DFT results

| crystal | space group | functional | result |
|---|---|---|---|
| Ti3C2O | C2/m | r²SCAN+D3(BJ)-ATM | average volume per atom 9.9 Å³ per atom |
| Y2IrPd3 | R-3m | r²SCAN+rVV10 | DOS within ~0.2 eV of E_F 0.718 states/eV per atom |
| Ba3CdO4 | Amm2 | DFT (PBEsol) | ΔH_f -2.19 eV atom⁻¹ |
| RuRhCo | Pmm2 | PET-OMat-S (machine-learned potential) | modulus of rigidity (Hill average) 127.4 GPa; modulus of elasticity (Hill average) 312.1 GPa; Poisson's ratio (Hill) 0.225; polycrystalline longitudinal sound velocity 5.659 km/s; transverse sound velocity v_t of the polycrystalline aggregate 3.370 km/s; Debye characteristic temperature from elastic data 472.7 K |